First-principles data

| Crystal | System | Method | Remark | Result |
|---|---|---|---|---|
| In(NH3)2(H2O)4³⁺ (aq) | octahedral, S = 0 | ωB97M-V/SMD//B3LYP-D4 with no outer waters | - | Wiberg index of the indium–ammine bond 0.42; lowest In–H2O bond order (Wiberg) 0.29; highest WBI among the In–H2O bonds 0.30 |
| clean (110)-oriented RuAl surface | C atom (bonded to 2 H and 2 C; one of 2 alike) of intact adsorbed (benzene)(1,3-cyclohexadiene)ruthenium, surface coverage 1.00 nm⁻² | PBEsol ΔSCF on r²SCAN+rVV10 geometries | its lab check passed, but had no case like this; partly dissociated, with a bond stretched by over 18%; at best metastable, as a reacted form is lower; the hole is probably overscreened in this small cell; a charge-transfer final state, so the main line may lie higher | C 1s binding energy (referenced to the Fermi level, calibrated to one measured line) 285.51 eV |